Calculated properties

Calculations on Al substituting for Sn (site 4 of 6) in Sn2GeSi (Pm) (1 in 12) with DFT-PBEsol yield a substitutional energy of 0.16 eV.

With DFT-HSE06, we obtain for the point defect Ca_Sr in BaSr2AlO4F (I4/mcm) (1/8 substitution) a substitutional energy of -0.07 eV.

Calculations on the point defect Pd_Ge in Ge (P-3m1) (1/36 substitution) with vdW-DF-cx (remark: doubtful: it includes the strain energy of another functional's geometry) yield a substitutional energy of 0.61 eV.

Calculations on the point defect Sb_Te in Be2CuGaTe4 (I-42m) (1/16 substitution) with DFT-PBEsol yield a substitutional energy of 1.06 eV.

With PET-OMat-S (machine-learned potential), we obtain for Bi substituting for Se in Zn3S2Se (P-4m2) (1 in 8) a substitutional energy of 2.93 eV.

With DFT-HSE06, we obtain for the point defect Mo_Nb in wolframite-type InNbO4 (1/4 substitution) (remark: doubtful: it includes the strain energy of another functional's geometry) a substitutional energy of 3.54 eV.

Calculations on the point defect As_Si in Pt5AgSi (P4/mmm) (1/4 substitution) with optB88-vdW (remark: doubtful: it includes the strain energy of another functional's geometry) yield a substitutional energy of 1.56 eV.

With SevenNet-l3i5 (machine-learned potential), we obtain for the point defect P_S (site 1 of 2) in Ag2Ga2S3Te (C2) (1/12 substitution) a substitutional energy of 1.04 eV.

With DFT-r2SCAN, we obtain for the point defect Bi_Cd (site 1 of 2) in CdZnS2 (Cm) (1/8 substitution) a substitutional energy of 2.60 eV.

With MACE-MPA-0 (machine-learned potential), we obtain for As substituting for Te (next to 6 Sn) in Sn4Ge2S3Te3 (Pm) (1 in 6) a substitutional energy of 0.66 eV.

With r2SCAN+rVV10, we obtain for the point defect Mo_V in V4Co5Sb5 (I-4) (1/8 substitution) a substitutional energy of 1.11 eV.

With DFT-PBEsol, we obtain for the point defect In_Nb in Nb4N5 (I4/m) (1/16 substitution) a substitutional energy of 4.83 eV.

Calculations on the point defect As_Ni in γ-Ni (1/27 substitution) with PET-OMat-S (machine-learned potential) yield a substitutional energy of -0.44 eV.

With DFT-PBEsol, we obtain for the point defect Ni_Cu in Sc4PtCu2Al (R-3m) (1/8 substitution) a substitutional energy of -0.35 eV.

Calculations on the point defect Cu_Nb in AlB2-type NbB2 (1/8 substitution) with optPBE-vdW yield a substitutional energy of 2.87 eV.

Calculations on the point defect Cd_Mg (4-fold site) in beta′-Mg9Si5 (1/18 substitution) with DFT-PBEsol yield a substitutional energy of 0.37 eV.

With r2SCAN+SOC, we obtain for the point defect Zr_Hf in HfTi4C2N3 (I4mm) (1/5 substitution) a substitutional energy of 0.18 eV.

With WC, we obtain for the point defect Co_Pd in PdCuAl2 (Fm-3m) (1/8 substitution) (remark: doubtful: it includes the strain energy of another functional's geometry) a substitutional energy of 0.64 eV.

With BEEF-vdW, we obtain for the point defect Bi_Ti (site 2 of 3) in Ti10Ga6N (P-31m) (1/20 substitution) (remark: doubtful: it includes the strain energy of another functional's geometry) a substitutional energy of 2.11 eV.

With PET-OMat-S (machine-learned potential), we obtain for the point defect Ni_Co in Ru6CoAg (P4/mmm) (1/4 substitution) a substitutional energy of 0.15 eV.

Calculations on the point defect S_Cl in TlSnCl3 (R3c) (1/18 substitution) with DFT-PBEsol yield a substitutional energy of 1.84 eV.

With MACE-MPA-0 (machine-learned potential), we obtain for Cl substituting for Br (2-fold site) in TlPbBr3 (Cmcm) (1 in 18) a substitutional energy of -0.26 eV.

With SCAN, we obtain for the point defect Mg_Si in zircon (ZrSiO4) (1/6 substitution) (remark: doubtful: it includes the strain energy of another functional's geometry) a substitutional energy of 7.68 eV.

Calculations on the point defect Pd_Ag in LaY4Ag (P4/mmm) (1/4 substitution) with DFT-r2SCAN yield a substitutional energy of -1.11 eV.